Calculated properties

Compound	Method	Volume [Å³/atom]
FeOCl-type zirconium nitride iodide	r²SCAN+D4	24.6